Simulation summary

* monoclinic ZrHfS₄ [C2/m, #12], isolated sheet, 2L: r2SCAN+D3(BJ) electron affinity 5.24 eV